First-principles data

Cd3S2Te [P3m1], neutral Cd vacancy (next to 4 S), 24-atom cell, from the pure elements by hybrid DFT (HSE06) (remark: doubtful: it includes the strain energy of another functional's geometry) => ΔEf 4.10 eV